At the HSE06 level, the C(i)–Al(C) pair in cubic diamond (C) (charge -2, spin 1/2, about Cs symmetry, nucleus: C with 3 C at 1.40 to 1.43 Å and 1 Al at 1.80 Å, 1.4 Å from the atom with the most spin) shows an A(¹³C) principal value (smallest in magnitude) of -24.8 MHz, an intermediate-magnitude principal value of the ¹³C hyperfine tensor of -25.1 MHz, a ¹³C hyperfine principal value A_zz (largest in magnitude) of -29.5 MHz and a core spin-polarisation contribution to the ¹³C Fermi contact term of 3.16 MHz.

At the HSE06 level, a Ru(Si) center in 4H-SiC (4H polytype, charge -1, spin 1/2, on the hexagonal site of Si, about Cs symmetry, nucleus: C with 3 Si at 1.83 Å and 1 Ru at 2.07 Å, 2.07 Å from the atom with the most spin) shows an A(¹³C) principal value (smallest in magnitude) of 9.81 MHz, an intermediate-magnitude principal value of the ¹³C hyperfine tensor of 9.92 MHz, a ¹³C hyperfine principal value A_zz (largest in magnitude) of 28.8 MHz and a core spin-polarisation contribution to the ¹³C Fermi contact term of -5.83 MHz.